Calculated properties

TASK predicts that ZnTa2O6 [P42/mnm] (+1.5% biaxial strain in the (100) plane) has a median energy of the optical transitions of 8.445 eV.
HLE17 predicts that Mg2AsN3 [Cmc21] (+2.25% shear strain between [100] and [001]) has a median energy of the optical transitions of 8.588 eV.
DFT-r2SCAN predicts that thortveitite-type scandium pyrogermanate has a median energy of the optical transitions of 9.232 eV.
DFT-PBEsol predicts that hexagonal LiO [P63/mmc] (-0.75% uniaxial strain along [1-100]) has a median energy of the optical transitions of 9.282 eV, an energy relative to the unstrained cell of 0.300 meV/atom and a uniaxial stress, positive in tension of -1.165 GPa.
TPSS predicts that PbZrS3 (lead zirconium sulfide) [Pm-3m] has a median energy of the optical transitions of 2.757 eV.
mBJ predicts that zinc-blende MgSe [F-43m] (+3% biaxial strain in the (001) plane, other dimensions held) has a median energy of the optical transitions of 7.123 eV.
DFT-r2SCAN predicts that HfZrSi4C6 [Cm] has a median energy of the optical transitions of 4.950 eV.
HLE17 predicts that germanium tetrahydride [I-43m] has a median energy of the optical transitions of 9.816 eV.
mBJ predicts that chalcopyrite-type CuPN2 has a median energy of the optical transitions of 9.037 eV.
HSE06+BSE predicts that MgSnO3 [P4/mbm] has a median energy of the optical transitions of 8.240 eV.
DFT-r2SCAN gives Mg3Al2P4 (magnesium aluminum phosphide) [C2/c] (at 3 GPa) a median energy of the optical transitions of 4.969 eV.
DFT-r2SCAN gives Na2Li2TiS2O2 [C2/m] (at 8 GPa) a median energy of the optical transitions of 4.776 eV.